Simulation summary

KAgAu in Cmcm was studied in r2SCAN+rVV10, where its E_form equals -0.12 eV per atom.
CuZn2AlTe4 in I-42m was studied in r2SCAN+rVV10, where its E_form equals -0.47 eV per atom.
Ba4InO in Cmcm was studied in optB86b-vdW, where its E_form equals -1.07 eV per atom.
Fe2PtO5 in C2/c was studied in r2SCAN+U, where its E_form equals -1.33 eV per atom.
CuGaSi2As4 in Pc was studied in HSE06, where its E_form equals -0.20 eV per atom.
In3GaSe3 in Pnnm was studied in r2SCAN, where its E_form equals -0.51 eV per atom.
scandia (Sc2O3) in C2/m was studied in r2SCAN0, where its E_form equals -3.87 eV per atom. In experiments on Sc2O3 (C-type, Ia-3), the formation enthalpy is -1906 kJ/mol.
SrAuHg4 in P-6 was studied in r2SCAN, where its E_form equals -0.33 eV per atom.
Within r2SCAN, K2Na2BeP2 in R-3m is found to have an E_form of -0.48 eV per atom.
Na2CaTa2Nb2O8 in Amm2 was studied in r2SCAN, where its E_form equals -2.65 eV per atom.
Within r2SCAN, Na6(XeO6)(O2) in P-1 is found to have an E_form of -0.91 eV per atom.
Within r2SCAN, HfZr3N4 in Pm-3m is found to have an E_form of -1.92 eV per atom.